First-principles data

## (101)-oriented α-cristobalite SiO₂ with 4.9 × 10¹⁴ surface F atoms/cm², C atom (bonded to 3 H and Al; one of 2 alike) of intact adsorbed AlMe2Cl, adsorbed at an areal density of 0.61/nm²
HSE06 ΔSCF on r2SCAN+rVV10 geometries results
remark: not checked against measurements
C 1s XPS chemical shift vs. gas-phase Al(CH3)2Cl (its C bonded to 3 H and Al): -0.81 eV